[r²SCAN-D4//ωB97X-D3(BJ)] the gas-phase dissociative electron attachment e⁻ + BCpCl2 → BCpCl⁻ + Cl (remark: not checked against measurements): 0 K thermochemical threshold energy = 3.35 eV